DFT results

## triclinic InBa2Te4 (space group P-1)
r2SCAN+rVV10 results
enthalpy of formation: -1.37 eV per atom

## orthorhombic PtCo2Ti2 (space group Cmcm)
r2SCAN meta-GGA results
enthalpy of formation: -0.51 eV per atom

## monoclinic Na2Si3P3 (space group C2/m)
r2SCAN meta-GGA results
enthalpy of formation: -0.39 eV per atom

## monoclinic PuCeNa2Br8 (space group P2/m)
r2SCAN+U results
enthalpy of formation: -1.98 eV per atom